## Ce2NI3 in C2/m, monoclinic
r2SCAN+rVV10 results
energy cost of exfoliation per unit area (ΔE_exf): 14.5 meV/Å²
exfoliation energy: 54 meV per atom
ionisation energy of the monolayer: 4.47 eV
χ (monolayer): 4.24 eV